[r2SCAN meta-GGA] Hf-Zr-Zn compound Hf5ZrZn4 (space group P4/mmm, No. 123): absorption cross section per unit volume of a small sphere in water from 400 to 700 nm = 13 μm²/μm³, absorption cross section per unit volume of a small sphere in water from 700 to 1350 nm = 4.6 μm²/μm³